Simulation summary

compound	space group	system	theory	theoretical band gap [eV]	expt.
chalcostibite copper antimony disulfide	-	-0.5% biaxial strain in the (001) plane	TM	0.85	CuSbS2 (Pnma): band gap 1.5 eV (direct, p-type)
Ta4Al	I4/m	-	PBEsol+SOC	0.00	-
Cd5HgS4Se2	C2	-	HSE06+D3(BJ)	1.60	-
Si2GeP4	Imma	-	HISS	0.00	-
Sn2Ge5Si	P3m1	-3% uniaxial strain along [0001]	HISS	0.00	-
Ti4Mo	R-3m	-	HSE	0.00	-
Rb2AcYTe4	P2/m	-	DD-RSH-CAM	2.73	-
K3RbGe2As4	Cm	-1% uniaxial strain along [100]	AM05	0.88	-
AuGaSSe	Cm	-	optB88-vdW	0.00	-
NiSnF6	R-3	-3% uniaxial strain along [0001], other dimensions held	LDA	1.17	-
Cu3Au-type Mn3Ge	-	+2.4% uniaxial strain along [001]	r2SCAN+SOC	0.00	unstrained Mn3Ge (phase not stated): band gap 0 eV (a metal, no gap)
Y2CoRh2Ge	C2/m	-	HSE	0.00	-
Mg2GaSi	Amm2	-2.25% uniaxial strain along [100], other dimensions held	HSE	0.00	-
Ti4AsPS4	P2/m	-	HSE06+D3(BJ)	0.00	-
RbLaSSe	R3m	-	HSE	3.21	-
Al5N2P3	Imm2	-	evGW0@r2SCAN	1.20	-
HfSn2SiO8	I-4m2	-	HSE	4.20	-
anduoite (ruthenium diarsenide)	-	+3% uniaxial strain along [001], other dimensions held	MS2	0.46	unstrained RuAs2 (Pnnm): optical gap 0.8 eV (300 K, direct, approximate)
PtAg2Cu3	P2/m	-	r²SCAN	0.00	-
Ir2Al3	I4/mmm	-	BEEF-vdW	0.00	-
KLu2F7	Cmmm	-	MS-PBEl	6.69	-
Ca4Co	Pm-3m	-	HSE	0.00	-
Y3PtZn2	P4/mmm	-	r2SCAN+D3(BJ)-ATM	0.00	-
rhombohedral graphite (carbon)	-	-2.4% biaxial strain in the (0001) plane, other dimensions held	rSCAN	0.00	unstrained C (diamond, Fd-3m): band gap 5.3 eV (298 K)